First-principles data

bare Mo(110), reaction phenol → OPh* + H* (by O-H scission), 1.12 nm² cell, gas at 10 Pa by transition-state theory on rev-vdW-DF2//r2SCAN+rVV10 (remark: this method missed its lab check on sticking probabilities) → Arrhenius activation energy for reaction from the adsorbed state (250 °C) 0.19 eV, log10 of the first-order rate constant for reaction of the adsorbed species, in s⁻¹, at 250 °C 11.0, log10 of the rate constant of the reverse reaction in s⁻¹ at 250 °C -0.3, log10 of the reactive sticking coefficient at 250 °C 0.0